DFT results

We ran r2SCAN+rVV10 on AlSbTeZn (R3m) and found that its highest phonon frequency is 342 cm-1, its highest longitudinal phonon frequency at gamma is 337 cm-1, its mean phonon frequency is 164 cm-1, its Debye temperature of the mean phonon frequency is 315 K, its widest phonon gap is 80 cm-1 and its zero point energy is 30.5 meV/atom.